First-principles data

arsenic(III) sulfide [No. 12] by r²SCAN+rVV10 shifted to the HSE06 gap -> RI (long-wavelength limit) 3.48, electronic part of the relative permittivity (ε_el) 12.1, refractive index at 589 nm 4.39, long-wavelength Δn 0.623, birefringence at 589 nm 1.894, direct absorption edge (α = 1 μm⁻¹) 1.62 eV [experiment: As2S3 (amorphous): refractive index 2.4356 (at 1600 nm, 298 K); As2S3 (orpiment, P21/c): size of the birefringence 0.62 (at 589 nm); As2S3 (phase not stated): electronic permittivity 7.5]
H2Na3NpO6 [No. 43] by r²SCAN shifted to the HSE06 gap + spin-orbit coupling -> RI (long-wavelength limit) 1.76, electronic part of the relative permittivity (ε_el) 3.08, refractive index at 589 nm 1.80, long-wavelength Δn 0.110, birefringence at 589 nm 0.118, Abbe no. 24
C10H10FNO3S [No. 2] by r²SCAN+rVV10 shifted to the HSE06 gap -> RI (long-wavelength limit) 1.77, electronic part of the relative permittivity (ε_el) 3.13, refractive index at 589 nm 1.83, long-wavelength Δn 0.376, birefringence at 589 nm 0.438, Abbe no. 13
CsMgO4V [No. 11] by r²SCAN shifted to the HSE06 gap -> RI (long-wavelength limit) 1.68, electronic part of the relative permittivity (ε_el) 2.83, refractive index at 589 nm 1.71, long-wavelength Δn 0.100, birefringence at 589 nm 0.107, Abbe no. 32
CaO8P2SrV [No. 2] by r²SCAN+U shifted to the HSE06 gap -> RI (long-wavelength limit) 1.69, electronic part of the relative permittivity (ε_el) 2.87, refractive index at 589 nm 1.71, long-wavelength Δn 0.021, birefringence at 589 nm 0.023, Abbe no. 60
Pb3ZrTi2O9 [Cm] by r²SCAN shifted to the HSE06 gap -> RI (long-wavelength limit) 2.35, electronic part of the relative permittivity (ε_el) 5.54, refractive index at 589 nm 2.44, long-wavelength Δn 0.032, birefringence at 589 nm 0.037, Abbe no. 23
C18H18Cl2N2O2 [No. 2] by r²SCAN+rVV10 shifted to the HSE06 gap -> RI (long-wavelength limit) 1.80, electronic part of the relative permittivity (ε_el) 3.25, refractive index at 589 nm 1.86, long-wavelength Δn 0.289, birefringence at 589 nm 0.322, Abbe no. 21
Al8FeMg3O36Si10 [No. 5] by r²SCAN+U shifted to the HSE06 gap -> RI (long-wavelength limit) 1.52, electronic part of the relative permittivity (ε_el) 2.32, refractive index at 589 nm 1.53, long-wavelength Δn 0.013, birefringence at 589 nm 0.013, Abbe no. 73